Simulation summary

Crystal  System  Theory  Remark  Result
(0001) surface of GaN with an F : top-Ga ratio of 3 : 4, loaded with 5.7 HF/nm²  reaction HF(g) → HF(surface, split or whole), 1.05 nm² cell  RPBE//r²SCAN+rVV10  not checked against measurements; a rebuilt layer, which a real surface needn't reach; the polar slab has an unscreened field  mean reaction energy (from zero up to this coverage) -0.74 eV; mean reaction energy (from 3.8 per nm² up to this coverage) -0.40 eV
initially bare 4H-SiC(11-20) after adsorption of 7.5 F per nm²  reaction 1/2 F2(g) → F(surface), 1.07 nm² cell  rev-vdW-DF2//r²SCAN+rVV10  r2SCAN+rVV10 missed its lab check on metals  mean reaction energy (from zero up to this coverage) -4.32 eV; mean reaction energy (from 3.7 per nm² up to this coverage) -4.26 eV